Calculated properties

PBEsol on HSE06 geometries run on alpha-GaN, (Nᵢ–Mn_Ga) defect complex, charge +1, spin 2, about Cs symmetry, nucleus: Ga with 4 N at 1.89 to 1.91 Å, 3.54 Å from the atom with the most spin (remark: a state with opposed spins is lower; not HSE06's ground state) finished: nuclear quadrupole coupling constant (NQCC) of gallium-69 = 32.8 MHz, N↑ − N↓ in the atom's Voronoi cell = -0.002 electrons
HSE06 hybrid DFT run on beta-Ga₂O₃ (space group C2/m), Tc-for-Ga substitution, charge +2, spin 1, on the Ga site with 6 O at a mean 2.00 Å, about C1 symmetry, nucleus: Ga with 4 O at 1.82 to 1.87 Å, 3.39 Å from the atom with the most spin finished: nuclear quadrupole coupling constant (NQCC) of gallium-69 = 21.1 MHz, asymmetry parameter of the electric-field-gradient (EFG) tensor = 0.03, N↑ − N↓ in the atom's Voronoi cell = 0.006 electrons, integrated s spin density inside the atomic PAW sphere = 0.002 electrons, p-projected spin magnetization within the atom's PAW sphere = 0.004 electrons, d contribution to the site's PAW-sphere spin magnetisation = 0.002 electrons